hexagonal MoN (space group P63/mmc), at 300 kelvin; r2SCAN; median heat-carrier MFP 31 nm; median phonon group velocity (heat-carrying modes) 3.5 km s⁻¹; median τ of heat-carrying phonons 8.9 ps
monoclinic Eu2CN2Cl2 (space group C2/m), at 600 kelvin; r2SCAN; median heat-carrier MFP 14 nm; median phonon group velocity (heat-carrying modes) 1.9 km s⁻¹; median τ of heat-carrying phonons 6.5 ps
triclinic Zn2AsO5H (space group P-1), at 300 kelvin; r2SCAN; median heat-carrier MFP 25 nm; median phonon group velocity (heat-carrying modes) 2.4 km s⁻¹; median τ of heat-carrying phonons 8.3 ps
CsZr2(PO4)3 (space group R-3c), at 300 K; r2SCAN; median heat-carrier MFP 5.0 nm; median phonon group velocity (heat-carrying modes) 2.6 km s⁻¹; median τ of heat-carrying phonons 2.1 ps
SnGeSe2 (space group Pmc21), at 300 K; r2SCAN+rVV10; median heat-carrier MFP 14 nm; median phonon group velocity (heat-carrying modes) 1.5 km s⁻¹; median τ of heat-carrying phonons 9.1 ps
CaCoGe2O6 (space group C2/c), at 600 K; r2SCAN+U; median heat-carrier MFP 10 nm; median phonon group velocity (heat-carrying modes) 3.1 km s⁻¹; median τ of heat-carrying phonons 2.9 ps
rhombohedral Hf3CrSe8 (space group R-3m), at 600 kelvin; r2SCAN+rVV10; median heat-carrier MFP 39 nm; median phonon group velocity (heat-carrying modes) 2.1 km s⁻¹; median τ of heat-carrying phonons 15 ps
CdTe (space group P6422), at 300 K; r2SCAN+rVV10; median heat-carrier MFP 13 nm; median phonon group velocity (heat-carrying modes) 1.4 km s⁻¹; median τ of heat-carrying phonons 9.3 ps
trigonal MnY6Si2S14 (space group P3), at 300 kelvin; r2SCAN; median heat-carrier MFP 45 nm; median phonon group velocity (heat-carrying modes) 3.1 km s⁻¹; median τ of heat-carrying phonons 9.8 ps
InPSe3S (space group P1), at 600 K; r2SCAN+rVV10; median heat-carrier MFP 20 nm; median phonon group velocity (heat-carrying modes) 1.8 km s⁻¹; median τ of heat-carrying phonons 10 ps
orthorhombic CuBiO3 (space group Pnma), at 300 kelvin; r2SCAN; median heat-carrier MFP 32 nm; median phonon group velocity (heat-carrying modes) 2.0 km s⁻¹; median τ of heat-carrying phonons 18 ps
spinel Rh2MgO4, at 600 kelvin; r2SCAN; median heat-carrier MFP 73 nm; median phonon group velocity (heat-carrying modes) 3.4 km s⁻¹; median τ of heat-carrying phonons 21 ps
Fe3O2(PO4)2 (space group P21/c), at 600 K; r2SCAN+U; median heat-carrier MFP 9.7 nm; median phonon group velocity (heat-carrying modes) 3.1 km s⁻¹; median τ of heat-carrying phonons 2.4 ps
monoclinic RuMgO4 (space group P21/c), at 600 kelvin; r2SCAN; median heat-carrier MFP 6.5 nm; median phonon group velocity (heat-carrying modes) 3.9 km s⁻¹; median τ of heat-carrying phonons 1.6 ps
trigonal SnBaTeO6 (space group P312), at 300 kelvin; r2SCAN; median heat-carrier MFP 29 nm; median phonon group velocity (heat-carrying modes) 2.5 km s⁻¹; median τ of heat-carrying phonons 13 ps
orthorhombic Mn6SrO11 (space group Cmc21), at 300 kelvin; r2SCAN+U; median heat-carrier MFP 21 nm; median phonon group velocity (heat-carrying modes) 3.4 km s⁻¹; median τ of heat-carrying phonons 6.0 ps
triclinic Na4SiO4 (space group P-1), at 300 kelvin; r2SCAN; median heat-carrier MFP 12 nm; median phonon group velocity (heat-carrying modes) 3.3 km s⁻¹; median τ of heat-carrying phonons 3.5 ps
cubic antiperovskite Mg3SbN, at 600 kelvin; r2SCAN; median heat-carrier MFP 8.7 nm; median phonon group velocity (heat-carrying modes) 3.3 km s⁻¹; median τ of heat-carrying phonons 3.1 ps
tetragonal Sr5Sb3F (space group I4/mcm), at 600 kelvin; r2SCAN+rVV10; median heat-carrier MFP 4.2 nm; median phonon group velocity (heat-carrying modes) 1.8 km s⁻¹; median τ of heat-carrying phonons 2.2 ps
hexagonal Sc2Te3O9 (space group P63/m), at 300 kelvin; r2SCAN; median heat-carrier MFP 21 nm; median phonon group velocity (heat-carrying modes) 1.8 km s⁻¹; median τ of heat-carrying phonons 8.8 ps
monoclinic AuCsSe3 (space group C2/c), at 300 kelvin; r2SCAN+rVV10; median heat-carrier MFP 6.1 nm; median phonon group velocity (heat-carrying modes) 1.2 km s⁻¹; median τ of heat-carrying phonons 4.5 ps
tetragonal Fe4MnSiB2 (space group I4/mcm), at 300 kelvin; r2SCAN; median heat-carrier MFP 48 nm; median phonon group velocity (heat-carrying modes) 3.7 km s⁻¹; median τ of heat-carrying phonons 13 ps
cubic Sr2NF (space group Fd-3m), at 300 kelvin; r2SCAN; median heat-carrier MFP 24 nm; median phonon group velocity (heat-carrying modes) 2.8 km s⁻¹; median τ of heat-carrying phonons 8.4 ps
hexagonal MgCsCl3 (space group P63/mmc), at 300 kelvin; r2SCAN+rVV10; median heat-carrier MFP 6.3 nm; median phonon group velocity (heat-carrying modes) 2.5 km s⁻¹; median τ of heat-carrying phonons 2.0 ps